First-principles data

ordered KBr0.25Cl0.75 (Im-3m) by DFT-PBEsol → bulk elastic modulus 21 GPa